Simulation summary

Within ωB97X-D3(BJ), gaseous Mo(NtBu)2Me2 (name: bis(tert-butylimido)dimethylmolybdenum) is found to have a zero point energy (ZPE) of 8.877 eV.